Cs2HgSe2 (I4/mmm) was studied in SOGGA11, where its ε∞ (isotropic average) equals 3.222 and its directionally averaged long-wavelength refractive index equals 1.795. monoclinic Br2Cl3Cs2Hg2I (Pm) was studied in r²SCAN, where its ε∞ (isotropic average) equals 3.034 and its directionally averaged long-wavelength refractive index equals 1.742.